Crystal; Symmetry; System; Method; Remark; Result
GaHoO3; Pnma, No. 62; -; AMSET (on r2SCAN's bands); -; "electron mobility in the cell 96.3 cm²/(V s); hole mobility μp in the solar cell 3.7 cm²/(V s)"
RbGe3As3; Pnma; -; AMSET (on r2SCAN's bands); -; "electron mobility in the cell 75.1 cm²/(V s); hole mobility μp in the solar cell 10.0 cm²/(V s)"
TaBiBa2O6; C2/m, No. 12; light: sun, lifetime: 1, gap: HSE06, bands: semilocal, hole mobility: 0.98; AMSET (on r2SCAN's bands); with an input set by hand; electron mobility in the cell 63.7 cm²/(V s)
tetragonal InTlTe2; I4/mcm, No. 140; -; AMSET (on r2SCAN's bands); -; "electron mobility in the cell 94.7 cm²/(V s); hole mobility μp in the solar cell 28.2 cm²/(V s)"